Crystal	Space group	Case	Theory	Remark	Result	experiment
Al$_{3}$B$_{4}$N$_{6}$As	No. 160	-	HSE06	-	formation energy -0.7 eV per atom	-
Sn$_{3}$Ge$_{3}$STe$_{5}$	No. 1	neutral Sn monovacancy (V$_{\mathrm{Sn}}$) (next to 6 Te), 24-atom cell, from the pure elements	PBEsol	-	E$_{f}$ 0.7 eV	-
Sc$_{5}$Cu$_{2}$	No. 15	neutral Cu self-interstitial (Cu$_{\mathrm{i}}$), 28-atom cell	r2SCAN	-	maximum atomic displacement in the host lattice 0.517 Å	-
NbPo$_{2}$H	No. 160	-	PET-MAD-S 1.6+D3(BJ) (machine-learned potential)	-	bulk modulus B 33 GPa	-
gold	No. 225	Ca substitutional (Ca$_{\mathrm{Au}}$), 1.85% Ca	PBEsol	-	DOS within ~0.4 eV of E$_{F}$ 0.290 states/eV per atom	-
SrHg$_{3}$	No. 194	Na dopant on a Sr site (Na$_{\mathrm{Sr}}$), 1 in 6	r²SCAN-L	doubtful: it includes the strain energy of another functional's geometry	energy of substitution 0.8 eV	-
La$_{5}$Pb$_{3}$Se	No. 193	neutral C interstitial (C$_{\mathrm{i}}$), 36-atom cell	rev-vdW-DF2	-	DOS within ~0.4 eV of E$_{F}$ 0.654 states/eV per atom	-
LiBiF4	I41/a	-	HSE06	-	lattice constant a 5.288 Å; c 11.25 Å; density ρ 6.164 g/cm^3; ⟨d$_{NN}$⟩ 1.980 Å; minimum nearest-neighbour distance 1.909 Å	a = 5.264, c = 11.26 Å (scheelite)
Li$_{2}$CrCl$_{4}$	No. 15	neutral Li monovacancy (V$_{\mathrm{Li}}$) (6-fold site), 28-atom cell	DD-RSH-CAM	not the ground state; doubtful	computed widest DOS gap near the Fermi level E$_{F}$ 4.414 eV	-
Pb$_{6}$SnS$_{7}$	No. 71	Cl dopant on a S site (Cl$_{\mathrm{S}}$) (site 4 of 4), 1 in 14	LDA	doubtful	energy of substitution -0.2 eV	-
Y$_{8}$GeP$_{3}$Te$_{4}$	No. 166	neutral Te self-interstitial (Te$_{\mathrm{i}}$), 32-atom cell	LDA	-	DOS within ~0.4 eV of E$_{F}$ 0.339 states/eV per atom	-
Zr$_{2}$TiSi$_{2}$	No. 127	-	PET-OMAD-S (machine-learned potential)	-	stiffness matrix element C44 99.28 GPa; largest normal-mode wavenumber at the simulation cell's Brillouin-zone center 414.2 cm^-1; mixing energy relative to Ti$_{3}$Si$_{2}$ and Zr$_{3}$Si$_{2}$ in the P4/mbm structure -10.75 meV per atom; ν$_{H}$ 0.268; polycrystalline longitudinal sound velocity 6.368 km/s; transverse elastic wave velocity in the polycrystal 3.586 km/s	-
(010) MgZn$_{2}$S$_{3}$ surface	No. 44	5.8 Å film	HSE06	-	computed electronic band gap 3.7 eV	-
TiPd$_{2}$Sn	-	(100) slab, about 8 Å thick ({110} on the underlying tetragonal axes), with Rh for the outermost Pd	PBEsol	-	⟨d$_{NN}$⟩ 2.611 Å; thickness between the outermost atoms 6.825 Å; shortest interatomic distance between a substituted site and the remainder of the film 2.422 Å	-
Pt$_{3}$Cu$_{4}$	No. 139	-	r2SCAN	-	mean atomic volume 13 Å3/atom	-
GeCr$_{2}$VS$_{6}$	No. 146	-	HSE06	-	largest atomic spin magnetic moment 2.949 Bohr magnetons	-